DFT results

compound & symmetry & system & functional & remark & result \\
\hline
alpha-alumina & #167 & Zn_Al–Zn_Al pair, ground-state configuration in each charge state & HSE06 hybrid DFT & the spin is unsure; the supercell may bias an open shell's anisotropy; not checked against measurements & dE_f/dε_∥ ((001) biaxial strain, tension positive, charge state +1, EF = E_VBM) -155 meV/%; dE_f/dε for uniaxial stress ∥ [100] (ε > 0 in tension, q = +1, EF = E_VBM, min. over orientations) -71 meV/%; strain coefficient of the formation energy (tension positive) for uniaxial loading along [100] with free lateral relaxation, most positive over orientations, charge +1, Fermi level at EV -44 meV/% \\
HZO & #7 & La_Hf–W_Hf pair, chemically ordered alloy, most stable configuration at every charge state & HSE06 hybrid DFT & the supercell may bias an open shell's anisotropy; not checked against measurements & slope of the defect formation energy versus biaxial strain in the (001) plane (tensile positive) for charge state 0 -168 meV/%; dE_f/dε (uniaxial stress ∥ [100], tensile ε > 0, q = 0) -46 meV/% \\